formula & symmetry & case & method & result \\
\hline
Ta5N6 (11-20) & P63/mcm, No. 193 & - & DFT-r2SCAN & work function Φ 3.84 eV \\
Y12O12(CN2)4TeSe & P2/m & interstitial H & r2SCAN, against HSE06's band edges & donor level below the CBM 2.10 eV; defect acceptor level above the valence band edge 0.12 eV; distance of the deepest charge transition level from the closer band edge 0.12 eV; E_f(H_i⁺, EF = E_VBM) 1.51 eV \\